Simulation summary

According to DFT (r2SCAN), Li2TaNbO6 in C2 (remark: doubtful: it includes the strain energy of another functional's geometry) has a formation energy per atom of -2.85 eV atom⁻¹.